Simulation summary

DFT (r2SCAN) run on Ti₅Ge₃C in P6₃/mcm finished: R(450 nm) = 46 %, R(550 nm) = 52 %, R(633 nm) = 50 %, R(650 nm) = 50 %